LiSr4 (No. 139) by DFT-r2SCAN => volume 50 Å³ per atom
Be2CuInSe4 (No. 121), wavelength: 470, thickness: 400, diameter: 20, bias: 0.8, gap: HSE06, bands: semilocal by HSE06, with r2SCAN's spin-orbit correction => theoretical band gap in the photodiode 2.17 eV